{"compound": "tetragonal PbLa2Se4", "space_group": "I-42d, #122", "method": "hybrid DFT (HSE06)", "calculated direct band gap [eV]": 2.53, "calculated fundamental gap including spin–orbit effects [eV]": 2.13, "theoretical density [g/cm^3]": 7.00, "energy relative to competing phases [meV atom⁻¹]": 19, "measured": "PbLa2Se4 (I-43d): band gap 1.26 eV (p-type)"}
{"compound": "half-Heusler ScPtSb", "space_group": "F-43m, #216", "method": "HSE06+D3", "calculated direct band gap [eV]": 1.79, "theoretical density [g/cm^3]": 9.90, "energy relative to competing phases [meV atom⁻¹]": -273}